- HfZr₂S₄Se₂ (space group Cm, monoclinic): PET-OMat-S+D3(BJ) (machine-learned potential) G_VRH 26.41 GPa, Hill-averaged Young's modulus 64.12 GPa, highest Γ-point phonon frequency of the simulation cell 323.4 cm⁻¹, excess enthalpy over a mechanical mixture of C2/m Hf₃S₄Se₂ and C2/m Zr₃S₄Se₂ -0.779 meV/atom
- Ga₁₂TeS₅Se₆ (space group P31m, trigonal): PET-OMAD-S+D3(BJ) (machine-learned potential) G_VRH 23.51 GPa, Hill-averaged Young's modulus 58.32 GPa, highest Γ-point phonon frequency of the simulation cell 341.3 cm⁻¹, excess enthalpy over a mechanical mixture of P6̄m2 Ga₂TeSe and P6̄m2 Ga₂SSe -0.353 meV/atom